[rev-vdW-DF2] HCOOH* → CHOH* + O* on EtCp-precovered Ir(111) (1.2 EtCp/nm²), surface cell area 1.61 nm² (remark: not checked against measurements): ΔE_r (each adsorbed species calculated separately) = 0.19 eV
[rev-vdW-DF2] the reaction cyclo[CH(O)CH2CH2CHCHCH2CH2CH]* → cod* + O* on Rh(100), cod: 1,5-cyclooctadiene (remark: not checked against measurements): ΔE_r (each adsorbed species calculated separately) = -0.33 eV
[rev-vdW-DF2//r²SCAN+rVV10] bare cubic TaN(100), distorted, etch step XeF2(g) → 2 F (each on 1 Ta) + Xe (near the surface, with no covalent bond to it) (XeF2 breaking its Xe-F bond), 1.54 nm² surface cell (remark: not checked against measurements; its electronic state is in doubt; the ideal slab's distortion is peculiar to this cell): reaction energy from the separated reactants to the product = -7.90 eV
[r²SCAN+rVV10//rev-vdW-DF2] reaction Ni(tmeda)Cl2* + Al(CH3)3* → Ni(tmeda)Cl* + Al(CH3)3Cl* on Ni(111), tmeda: tetramethylethylenediamine (remark: this method puts whole depositions too far uphill; a bond is so stretched that an adsorbate may be little more than its pieces): ΔE_r (each adsorbed species calculated separately) = -1.02 eV
[rev-vdW-DF2//r²SCAN+rVV10] Si2N2O (amorphous, surface groups per nm²: 1.7 NH2, 3.4 OH, 3.4 NH), etch step (*N)(*O)2Si(NH2) + HCl(g) → (*N)(*O)SiCl(NH2) + *OH (HCl breaking the Si-O back bond), Si center, neighbors before reaction O (1.63 Å), O (1.64 Å), N (1.71 Å) and N (1.72 Å), scission of the 1.63 Å bond, 1.18 nm² cell (remark: not checked against measurements; its edge-sharing tetrahedra may be unusually reactive; one patch of a glass that a learned potential made; one site of one small amorphous model; the surface is metastable, as it has a lower form): reaction energy from separated reactants to product = 0.15 eV
[optB88-vdW//rev-vdW-DF2] *CH2CH2N(CH2)CH2 → *CH2CH2NCH2 + *CH2 on the Al-terminated (10-11) facet of Ni2Al3 (remark: not checked against measurements): ΔE_r (each adsorbed species calculated separately) = -0.57 eV
[HSE06-D3(BJ)//r²SCAN+rVV10] ZnF2(110) slab, ligand transfer F* + BBr3 → Br* + BFBr2, which hands Br to a top Zn atom (originally bonded to 5 F), 1.65 nm² surface cell (remark: not checked against measurements; the product has a lower form): reaction energy at infinite separation of both reactants and products = -0.65 eV, desorption energy of the product molecule = 0.59 eV
[rev-vdW-DF2//r²SCAN+rVV10] anatase TiO2(001) ALD starting surface with 4.7 terminal hydroxyls (OH) per nm², reaction O-H* + Ti(NEtMe)4 → O-Ti(NEtMe)3* + HNEtMe (first ligand exchange), 1.28 nm² surface cell (remark: not checked against measurements): E_rxn (separated products vs. separated reactants) = -1.50 eV, reaction energy from separated reactants to separated products, best site found = -1.62 eV, ΔE_rxn from the separated reactants to the adsorbed products, prior to desorption = -1.58 eV, desorption energy E_des (gaseous product) = 0.09 eV
[RPBE//rev-vdW-DF2] the reaction Al(CH3CH(CH2)CH3)2* + Ti(N(CH3)2)2Cl2* → Al(CH3CH(CH2)CH3)2Cl* + Ti(N(CH3)2)2Cl* on Al-terminated Al3Ti(110) (remark: this method puts whole depositions too far uphill): ΔE_r (each adsorbed species calculated separately) = 0.03 eV
[optB88-vdW//rev-vdW-DF2] AlH3* + CuI* → AlH3I* + Cu* over the Al/Cu-terminated (101) face of theta-CuAl2 (remark: this method puts whole depositions too far uphill): ΔE_r (each adsorbed species calculated separately) = 0.23 eV
[r²SCAN+rVV10//rev-vdW-DF2] the reaction H2* → 2 H* on Mo(321) precovered with 6.3 I per nm², 1.11 nm² cell (remark: not checked against measurements; an adsorbed state may be short-lived): ΔE_r (each adsorbed species calculated separately) = -1.40 eV
[optB88-vdW//rev-vdW-DF2] reaction Cu(CH3CH(CH2)CH3)* → Cu* + CH3CH(CH2)CH3* on Al/Cu-terminated η2-CuAl(001) (axes b < c < a) (remark: this method puts whole depositions too far uphill): ΔE_r (each adsorbed species calculated separately) = -0.06 eV
[RPBE//rev-vdW-DF2] reaction Hf(CH3O)(MeCp)(CH3)* → Hf(CH3O)(CH3)* + (MeCp)* on Hf/N-terminated HfN(100) (remark: this method puts whole depositions too far uphill): ΔE_r (each adsorbed species calculated separately) = 0.80 eV
[RPBE//rev-vdW-DF2] CH3CH2CH2_ads → CH3CHCH2_ads + H_ads on aluminum-terminated NiAl(100) (remark: not checked against measurements): ΔE_r (each adsorbed species calculated separately) = -0.16 eV
[PBE0-D3(BJ) on r²SCAN+rVV10 geometries] amorphous HfAl2O5, reaction Hf-O + H2 → Hf-H + H-O of one molecule with one Hf-O bond, at one 2 Å bond picked as typical, with the attacked Hf bonded to 7 O, and the leaving O to 1 Al and 2 Hf at angles of 103° and 121° to the bond (remark: the same calculation in r2SCAN+rVV10 missed its lab check on reaction energies; a learned potential made the glass; the search is unsure in glasses with a metal; the attacked bond doesn't fully break): reaction energy ΔE referenced to the isolated molecule and the bare glass, negative if favorable = 1.47 eV
[RPBE//r²SCAN+rVV10] otherwise clean GaP(001) 2×4 surface with mixed dimers, reaction C2H5* + H* → C2H6(g) (recombinative desorption) at the two atoms of one dimer (Ga-C2H5 and P-H), 2.36 nm² supercell (remark: not checked against measurements; the surface rearranged as it relaxed): reaction energy to the separated products = -0.30 eV, reaction energy with the products still adsorbed = -0.18 eV, desorption energy of the gaseous byproduct = -0.11 eV